Computed values

OsBe (Pm3̄m) was studied in DFT (PBE), where its bulk modulus equals 264 GPa.